Computed values

UPt<sub>2</sub>Ge<sub>2</sub> in P4/nmm, tetragonal by PBEsol+SOC -> density of states within about 0.2 eV of the Fermi level 1.538 states/eV per atom, largest spin moment on one atom 1.632 μB, largest orbital moment on one atom, in size 2.702 μB
PtCo<sub>2</sub>Pd in P3m1, trigonal, on the lattice of FeCo2Pd by r²SCAN -> density of states within about 0.2 eV of the Fermi level 0.717 states/eV per atom, mean Fermi velocity 4.337 10⁵ m/s, spin polarisation near the Fermi level -57.27 %, largest spin moment on one atom 2.038 μB, orbital moment of the most magnetic element 0.090 μB
TiNiSi<sub>3</sub> in Cmmm, orthorhombic by BEEF-vdW -> density of states within about 0.2 eV of the Fermi level 0.296 states/eV per atom
Re<sub>5</sub>In in Cmmm, orthorhombic by HSE -> density of states within about 0.2 eV of the Fermi level 0.663 states/eV per atom
VMoNi<sub>8</sub> in P4/m, tetragonal by HSE -> density of states within about 0.2 eV of the Fermi level 0.577 states/eV per atom
CuAgNi<sub>2</sub>Al<sub>2</sub> in Amm2, orthorhombic by GGA-PBEsol -> density of states within about 0.2 eV of the Fermi level 0.453 states/eV per atom
HfNiC<sub>2</sub> in P4/nmm, tetragonal by WC -> density of states within about 0.2 eV of the Fermi level 0.275 states/eV per atom
MoReTe4 in P-6m2, at 6 GPa by rev-vdW-DF2 -> density of states within about 0.2 eV of the Fermi level 0.608 states/eV per atom
Ru<sub>3</sub>CoAl<sub>4</sub> in I4/mmm, tetragonal, +0.5% biaxial strain in the (110) plane by r²SCAN -> density of states within about 0.2 eV of the Fermi level 0.607 states/eV per atom, energy relative to the unstrained cell 0.714 meV/atom, mean in-plane stress, positive in tension 1.915 GPa
MnPtNi<sub>4</sub> in Cmmm, orthorhombic by GGA-PBEsol -> density of states within about 0.2 eV of the Fermi level 1.036 states/eV per atom, spin polarisation near the Fermi level -32.43 %, largest spin moment on one atom 3.273 μB
BSe in F-43m by HSE -> density of states within about 0.2 eV of the Fermi level 0.717 states/eV per atom, mean Fermi velocity 7.463 10⁵ m/s
HfFe<sub>2</sub>Sn<sub>3</sub> in Cmmm, orthorhombic by r²SCAN -> density of states within about 0.2 eV of the Fermi level 0.711 states/eV per atom